Simulation summary

| crystal | space group | method | calculated band gap Eg [eV] |
|---|---|---|---|
| PuMnPbO₅ | C2/c, no. 15 | HSE06 | 1.62 |